The recoil ejection of SiH2 from the surface of H/Si(100)-(2×1) (1 H per dimer atom) + HCl (0.8 nm⁻²) (kick along the outward normal to the group SiH2 as a whole, which has 2 Si-Si bonds to the surface and whose Si lies 1.78 Å below the highest atom, 1.18 nm² cell at 0 K, one trajectory after a recoil of 6.438 eV) was studied in r2SCAN molecular dynamics, where its mag. moment on the SiH2 (atomic spheres, 220.36 fs) equals 0.00 Bohr magnetons.